First-principles data

optPBE-vdW run on ZnSiO3 (space group R3m), (11-20) surface, 9.4 Å film finished: electron affinity χ = 4.27 eV
r2SCAN run on Ta5Ru6Ni (space group Immm), (001) slab, slab thickness = 19.1 Å finished: E_surf = 2.71 J/m²
PET-OMat-S (machine-learned potential) run on YRhSb (space group F-43m) finished: mean atomic volume = 23.4 Å^3/atom
r2SCAN+SOC run on Y3Ir (space group Pnma), (100) slab, slab thickness = 3.6 Å finished: mean density of states in a window of roughly ±0.2 eV centred on E_F = 1.354 states/eV per atom
vdW-DF2 run on La2Ti2O7 (space group C2/m), (110) slab, slab thickness = 17.3 Å (remark: doubtful: it includes the strain energy of another functional's geometry) finished: E_surf = 0.81 J/m²
PET-OMat-S (machine-learned potential) run on CaIn2Ge2 (space group P-3m1), (11-20) surface, 4.4 Å film finished: E_surf = 0.56 J/m²
PBEsol run on Cs2NaCeCl6 (space group Fm-3m), Ba substituting for Cs, 1 in 8 finished: substitutional energy = 0.51 eV
r2SCAN+D3(BJ)-ATM+SOC run on Sn4PtS9Se (space group P3m1), neutral Sn-on-S antisite (site 5 of 9), 45-atom cell, from the pure elements (remark: doubtful: it includes the strain energy of another functional's geometry) finished: formation energy E_f = 2.39 eV
PBEsol run on Hf2PdGe2 (space group P4/mbm) finished: lowest optical phonon frequency at Γ (imaginary shown as negative) = 70.58 cm⁻¹
PBEsol run on wolframite-type MgWO4 (space group P2/c), Se substituting for W, 1 in 8 finished: substitutional energy = 6.95 eV
r2SCAN run on HfTa4VC4 (space group R-3m), neutral V-on-Hf antisite, 40-atom cell finished: average outward displacement of the defect's nearest neighbors = -0.058 Å, greatest distance moved by any host atom = 0.060 Å
HISS run on SrAuZn2Ga (space group Fmm2) finished: mean density of states in a window of roughly ±0.4 eV centred on E_F = 0.375 states/eV per atom
r2SCAN run on MnSn4TeSe4 (space group I4/m) finished: formation energy per atom = -0.44 eV/atom
PET-OMAD-S (machine-learned potential) run on In8Sn (space group I4/mmm) (remark: doubtful: it relaxed to a cell whose proportions differ from the given one's by over 8%) finished: lowest optical phonon frequency at Γ (imaginary shown as negative) = 40.20 cm⁻¹
r2SCAN run on Ba3CuIn (space group C2/m), (010) slab, slab thickness = 8.6 Å finished: E_surf = 0.33 J/m²
SOGGA run on Sr2Zn2GeSn (space group P-6m2), Si substituting for Ge, 1 in 4 finished: mean density of states in a window of roughly ±0.4 eV centred on E_F = 0.322 states/eV per atom
PBEsol run on MgScZnIn (space group F-43m) finished: elastic modulus C44 = 51.53 GPa, Hill-averaged Poisson ratio = 0.277, longitudinal sound velocity v_l (polycrystalline) = 4.573 km/s, aggregate shear-wave velocity V_S = 2.538 km/s, θ_D^el = 312.9 K
HSE06 run on K2TlCl3 (space group Immm), neutral antisite potassium on the thallium sublattice (KTl), 30-site supercell, all Δμ = 0 relative to the elemental phases finished: formation energy E_f = -2.01 eV
LDA run on ZrSnS2Se2 (space group Cc), aluminum atom occupying a tin lattice site (AlSn), 1/4 substitution (remark: doubtful: it includes the strain energy of another functional's geometry) finished: substitutional energy = -0.99 eV
r2SCAN+rVV10 run on Fe5Ga3 (space group Cmmm), neutral vacancy on the iron sublattice (VFe) (site 1 of 3), 32 atoms/cell finished: mean density of states in a window of roughly ±0.4 eV centred on E_F = 0.496 states/eV per atom, spin polarization P close to the Fermi level = -34.14 %, total spin magnetic moment of the cell = 49.1 μ_B, max. atomic spin moment m_s = 2.812 μ_B
HISS run on Ti3Pt2PdZn2Al (space group Amm2) (remark: doubtful: the cells may be in different spin or electronic states, so their differences needn't come from the stated change) finished: mean density of states in a window of roughly ±0.4 eV centred on E_F = 0.444 states/eV per atom
optB88-vdW run on RuRh2Al3 (space group P4/mmm) finished: mean density of states in a window of roughly ±0.4 eV centred on E_F = 0.300 states/eV per atom
r2SCAN run on Y2PdGa (space group P4/mmm), (110) slab, slab thickness = 12.4 Å finished: electron work function = 3.45 eV
r2SCAN run on TaO (space group Pm-3m) finished: mean density of states in a window of roughly ±0.4 eV centred on E_F = 0.277 states/eV per atom